Simulation summary

r²SCAN run on NaSr2RuO6 (sodium strontium ruthenium oxide) (P21/c), neutral Sr antisite on the Na site, 40-atom cell finished: theoretical max. energy gap near EF = 0.280 eV, theoretical ε(lowest unoccupied) − ε(highest occupied) = 0.000 eV
r²SCAN run on Al2InBP4 (Pm), P-site Si (site 4 of 4), 1 in 16 finished: theoretical max. energy gap near EF = 0.705 eV, theoretical ε(lowest unoccupied) − ε(highest occupied) = 0.000 eV